Calculated properties

Crystal & Case & Theory & Result \\
\hline
[Sr(HPO₄)(H₂O)₇]⁰(aq) & square antiprismatic, singlet, ligand bound by 1 phosphoryl O, protonated at phosphoryl O; ligand, in any protonation state: phosphate & B3LYP-D4/C-PCM with no outer waters & bond length r(O-H) at the H bearing the most positive charge 0.970 Å; vibrational ZPE 508.7 kJ mol⁻¹; strontium coordination number (CN) 8 \\
[MoO₂(C₂H₃O₂)(C₂H₄O₂)(OH)(H₂O)]⁰(aq) & distorted octahedral, singlet, ligand bound by 2 carboxyl O, protonated at carboxyl O; ligand, in any protonation state: acetate & B3LYP-D4/C-PCM with no outer waters & bond length r(O-H) at the H bearing the most positive charge 0.972 Å; vibrational ZPE 412.8 kJ mol⁻¹; molybdenum coordination number (CN) 6 \\
[Fe(C₂H₇O₇P₂)(OH)(H₂O)₄]+ (solvent: water) & octahedral, sextet, ligand bound by 1 phosphoryl O, protonated at alcohol O and phosphoryl O ×3; ligand, in any protonation state: 1-hydroxyethane-1,1-diphosphonate & B3LYP-D4/C-PCM with no outer waters & bond length r(O-H) at the H bearing the most positive charge 0.972 Å; vibrational ZPE 604.5 kJ mol⁻¹; iron coordination number (CN) 6 \\
[SiF₂(OH)₃]− in water & TBP geometry, singlet & B3LYP-D4/C-PCM with no outer waters & bond length r(O-H) at the H bearing the most positive charge 0.968 Å; vibrational ZPE 128.3 kJ mol⁻¹; silicon coordination number (CN) 5 \\
aqueous [Hf(C2H3O2)(OH)(H2O)4]²⁺ & pentagonal bipyramidal, singlet, ligand bound by 2 carboxyl O; ligand, in any protonation state: acetate & B3LYP-D4/C-PCM with no outer waters & bond length r(O-H) at the H bearing the most positive charge 0.973 Å; vibrational ZPE 420.0 kJ mol⁻¹; hafnium coordination number (CN) 7 \\
[GeCl₃(OH)]⁰(aq) & tetrahedral, S = 0 & B3LYP-D4/C-PCM with no outer waters & bond length r(O-H) at the H bearing the most positive charge 0.975 Å; vibrational ZPE 45.7 kJ mol⁻¹; germanium coordination number (CN) 4 \\
[CeCl₂(OH)(H₂O)₅]⁰(aq) & dodecahedral, doublet & B3LYP-D4/C-PCM with no outer waters & bond length r(O-H) at the H bearing the most positive charge 0.971 Å; vibrational ZPE 342.3 kJ mol⁻¹; cerium coordination number (CN) 8 \\
aqueous [Ta(O2)2(OH)2(H2O)]⁻ & distorted pentagonal bipyramidal, singlet, ligand bound by 4 O; ligand, in any protonation state: peroxide & B3LYP-D4/C-PCM with no outer waters & bond length r(O-H) at the H bearing the most positive charge 0.971 Å; vibrational ZPE 158.7 kJ mol⁻¹; tantalum coordination number (CN) 7 \\
[YCl₂(OH)(H₂O)₄]⁰(aq) & pentagonal bipyramidal, S = 0 & B3LYP-D4/C-PCM with no outer waters & bond length r(O-H) at the H bearing the most positive charge 0.971 Å; vibrational ZPE 285.6 kJ mol⁻¹; yttrium coordination number (CN) 7 \\
aqueous [WO2(C2H4O2)2(OH)2] & distorted octahedral, singlet, ligand bound by 2 carboxyl O, protonated at carboxyl O ×2; ligand, in any protonation state: acetate & B3LYP-D4/C-PCM with no outer waters & bond length r(O-H) at the H bearing the most positive charge 0.971 Å; vibrational ZPE 415.8 kJ mol⁻¹; tungsten coordination number (CN) 6 \\
[Mn(C₂H₇NO)(H₂O)₄]2+ cation in aqueous media & octahedral, sextet, ligand bound by 1 alcohol OH and 1 amine N, protonated at coordinated alcohol O; ligand, in any protonation state: ethanolamine & B3LYP-D4/C-PCM with no outer waters & bond length r(O-H) at the H bearing the most positive charge 0.971 Å; vibrational ZPE 515.2 kJ mol⁻¹; manganese coordination number (CN) 6 \\
[Ga(C₃H₄N₂)(OH)(H₂O)₄]2+ cation in aqueous media & octahedral, singlet, ligand bound by 1 ring N, protonated at ring N; ligand, in any protonation state: imidazole & B3LYP-D4/C-PCM with no outer waters & bond length r(O-H) at the H bearing the most positive charge 0.973 Å; vibrational ZPE 490.2 kJ mol⁻¹; gallium coordination number (CN) 6 \\